Rb2NbO3F, (100) film, about 10 Å thick, with Na for the outermost Rb
functional: DFT-PBEsol
valence band maximum below the vacuum level: 4.79 eV

Mg₂Se₃Te₃Zn₄ (Cm, #8), neutral Te-on-Se antisite (site 3 of 3), supercell of 36 atoms
functional: DFT-HSE06
average outward breathing displacement of the defect's nearest neighbours: 0.140 Å
largest host-atom relaxation distance: 0.197 Å

Mg₃Rh₂Sc₃ (P6̄2m, #189)
functional: BEEF-vdW
electronic DOS in a window of about ±0.4 eV centered on the Fermi energy: 0.775 states/eV per atom

IrSr₂Zn (R3m, #160), La dopant on a Sr site (site 1 of 2), 1 of 14 replaced
functional: DFT-r2SCAN
a-axis lattice constant: 4.346 Å
unit-cell parameter c: 23.91 Å
doped-site bond distance d_avg, averaged over the 6 nearest neighbours: 3.036 Å
per-atom volume change ΔV/V_0: -0.405 %

ScTaGa (P4/nmm), Sn substituting for Ga, 1 in 8
functional: DFT-r2SCAN
electronic DOS in a window of about ±0.4 eV centered on the Fermi energy: 0.567 states/eV per atom

Ag3AuHg4S4 (P-1)
functional: DFT-r2SCAN
D_calc: 8.265 g/cc
average nearest-neighbor distance ⟨d_NN⟩: 2.386 Å
a-axis lattice constant: 6.283 Å
lattice constant b: 6.366 Å
unit-cell parameter c: 7.948 Å
average distance d_avg from Au to the 2 nearest atoms: 2.317 Å

Ca₂Pd₃Sb₄Ti (C222, #21), Sn dopant on a Sb site (site 1 of 3), 1 of 12 replaced
functional: AM05
remark: doubtful
total spin moment m_s of the cell: 0.205 μ_B

PbSSnTe (Pmm2, #25)
functional: SG4
E_form: -0.36 eV/atom

InAlPSb (R3m), neutral P vacancy (next to 3 Al and 1 In), 32-atom cell
functional: DFT-r2SCAN
remark: doubtful: the moment doesn't fit the electron count, so bands are partly filled on this k-mesh
theoretical HOMO-LUMO gap: 0.000 eV

HLiSe (Ama2, #40)
functional: DFT-PBEsol
D_calc: 2.726 g/cc
average nearest-neighbor distance ⟨d_NN⟩: 1.853 Å
average distance d_avg from Li to the 4 nearest atoms: 2.590 Å

Pd₄Pt₄Rh (Cm, #8)
functional: v2-sregTM
electronic DOS in a window of about ±0.4 eV centered on the Fermi energy: 1.643 states/eV per atom

Hf2Ir (I4/mmm), (100) surface, 8.1 Å film
functional: SG4
surface formation energy: 2.68 J/m²